Simulation summary

DFT (PBE) predicts that the W_Mo⁰ defect (site 2 of 2) in ordered W₀.₅Mo₀.₅N (Cm, monoclinic) (supercell size: 24 atoms) has an average DOS within approximately ±0.4 eV of the Fermi level of 0.522 states/eV per atom.
optB88-vdW gives the Se_Bi defect in Tl₂SbBi (P4/mmm, tetragonal) (1 out of 8) an average DOS within approximately ±0.4 eV of the Fermi level of 0.511 states/eV per atom.
DFT (PBE) predicts that the Ag_Au defect in Li₂AuGe (F-43m, cubic) (1 out of 8) has an average DOS within approximately ±0.4 eV of the Fermi level of 0.252 states/eV per atom.
DFT (r2SCAN) gives As substituting for Ge (10-fold site) in Ta5Ge3 (I4/mcm) (8.33% As) an average DOS within approximately ±0.4 eV of the Fermi level of 0.374 states/eV per atom.
DFT (PBE) predicts that the Nᵢ⁰ defect in AlB2-type titanium diboride (supercell size: 24 atoms) has an average DOS within approximately ±0.4 eV of the Fermi level of 0.205 states/eV per atom.
DFT (PBE) predicts that the (10-10) surface of WN (P63mc) (10.0 Å film) has an average DOS within approximately ±0.4 eV of the Fermi level of 0.595 states/eV per atom.
DFT (PBE) predicts that BaPbNb₂O₆ (P4/mmm, tetragonal) has an average DOS within approximately ±0.4 eV of the Fermi level of 0.286 states/eV per atom.
r2SCAN+rVV10 gives As substituting for Se in PdSe2 (Pa-3) (1 in 16) an average DOS within approximately ±0.4 eV of the Fermi level of 0.530 states/eV per atom.
DFT (PBEsol) predicts that the S_P defect in Ga₂NP (P3m1, trigonal) (1 out of 9) has an average DOS within approximately ±0.4 eV of the Fermi level of 0.061 states/eV per atom.
DFT (r2SCAN) gives Nb2InC MAX phase (P63/mmc) an average DOS within approximately ±0.4 eV of the Fermi level of 0.428 states/eV per atom.
DFT (r2SCAN) gives a neutral Te vacancy in InGaTe2 (R-3m) (28-atom cell) an average DOS within approximately ±0.4 eV of the Fermi level of 0.387 states/eV per atom.
DFT (PBEsol) gives Cu12AlZnBi2 (P-6m2) an average DOS within approximately ±0.4 eV of the Fermi level of 0.316 states/eV per atom and a formation energy referenced to the P-6m2 phases of Cu₆AlBi and Cu₆ZnBi of -0.281 meV per atom.
DFT (PBEsol) predicts that Nb8C5N (Cmmm) has an average DOS within approximately ±0.4 eV of the Fermi level of 0.417 states/eV per atom.
DFT (LDA) predicts that the Sb_Ta defect in TaMoS₂Se₂ (P3m1, trigonal) (1 out of 4) has an average DOS within approximately ±0.4 eV of the Fermi level of 0.251 states/eV per atom.
DFT (r2SCAN) gives Sb substituting for Si (6-fold site) in NbReSi (P31m) (1 in 9) an average DOS within approximately ±0.4 eV of the Fermi level of 0.449 states/eV per atom.
RPBE predicts that Hf₄Ti₃N₇ (R-3m, rhombohedral) has an average DOS within approximately ±0.4 eV of the Fermi level of 0.352 states/eV per atom.
DFT (PBE) gives the Zn_Sn defect in GaSn (I-4m2, tetragonal) (1 out of 16) an average DOS within approximately ±0.4 eV of the Fermi level of 0.547 states/eV per atom.
vdW-DF-C09 gives the V_Cu⁰ defect in IrCu (P-6m2, hexagonal) (supercell size: 36 atoms) an average DOS within approximately ±0.4 eV of the Fermi level of 1.109 states/eV per atom.
DFT (PBEsol) predicts that the Te_Nb⁰ defect in Nb₃Te₄ (P6₃/m, hexagonal) (supercell size: 28 atoms) has an average DOS within approximately ±0.4 eV of the Fermi level of 0.404 states/eV per atom.
PW91 gives HfZrTi₂Si₄ (Pm, monoclinic) an average DOS within approximately ±0.4 eV of the Fermi level of 0.372 states/eV per atom.
DFT (r2SCAN) gives the V_Rh⁰ defect in RhCo (P-6m2, hexagonal) (biaxially strained by +2% in the (0001) plane, cell of 36 atoms) an average DOS within approximately ±0.4 eV of the Fermi level of 0.875 states/eV per atom, a spin polarization near the Fermi level of -45.07 %, a M_tot per cell of 49.4 μB and a maximum site-projected spin moment of 2.181 μB.
DFT (PBE) gives PbCaTa₂O₆ (I-42m, tetragonal) an average DOS within approximately ±0.4 eV of the Fermi level of 0.343 states/eV per atom.
DFT (r2SCAN) predicts that a neutral Ni vacancy (site 4 of 5) in Pt3Ni5Si8 (Pm) (32-atom cell) has an average DOS within approximately ±0.4 eV of the Fermi level of 0.283 states/eV per atom.
DFT (PBE) predicts that HfZrTi2N4 (R-3m) has an average DOS within approximately ±0.4 eV of the Fermi level of 0.395 states/eV per atom.
DFT (PBE) predicts that FeCoB (Pbcm, orthorhombic) has an average DOS within approximately ±0.4 eV of the Fermi level of 0.848 states/eV per atom, a spin polarization near the Fermi level of -36.89 % and a maximum site-projected spin moment of 2.042 μB.
r2SCAN+rVV10 gives the V_Se⁰ defect (next to 3 Ta) in TaMoSe₄ (P-6m2, hexagonal) (supercell size: 24 atoms) (remark: doubtful) an average DOS within approximately ±0.4 eV of the Fermi level of 0.311 states/eV per atom.
DFT (PBEsol) gives IrPt₂Cu₃ (P3m1, trigonal) an average DOS within approximately ±0.4 eV of the Fermi level of 0.810 states/eV per atom, a spin polarization near the Fermi level of -2.87 % and a maximum site-projected spin moment of 0.381 μB.
DFT (PBE) gives HfTi2C3 (Immm) an average DOS within approximately ±0.4 eV of the Fermi level of 0.159 states/eV per atom.
DFT (PBE) gives the V_Si⁰ defect in CoNiSi₄ (P4/mmm, tetragonal) (supercell size: 24 atoms) an average DOS within approximately ±0.4 eV of the Fermi level of 0.311 states/eV per atom.
DFT (PBEsol) gives the W_V defect in VFeN₂ (P-4m2, tetragonal) (1 out of 8) an average DOS within approximately ±0.4 eV of the Fermi level of 0.817 states/eV per atom, a spin polarization near the Fermi level of -2.07 % and a maximum site-projected spin moment of 0.250 μB.
r2SCAN+rVV10 gives Cl substituting for Te (site 3 of 4) in WMoTe4 (P21/m) (1 in 16) an average DOS within approximately ±0.4 eV of the Fermi level of 0.303 states/eV per atom.
DFT (PBEsol) gives the Ag_Au defect in eta-AuSn₄ (Ccce, orthorhombic) (Ag doping level: 25%) an average DOS within approximately ±0.4 eV of the Fermi level of 0.407 states/eV per atom.